DFT results

aqueous species Co(CH3S)(H2O)5⁺, octahedral, quartet, ligand bound by 1 thiol S; ligand, in any protonation state: methanethiolate by B3LYP-D4/C-PCM with no outer waters -> bond length from Co to the ligand's thiol S 2.301 Å, length of the shortest Co–OH₂ bond 2.185 Å, largest Co–Ow bond distance 2.200 Å